We ran PBE+D3(BJ) on a sheet of HfZr2Se6 in C2/m (1 layer) and found that its ionization energy is 5.5 eV.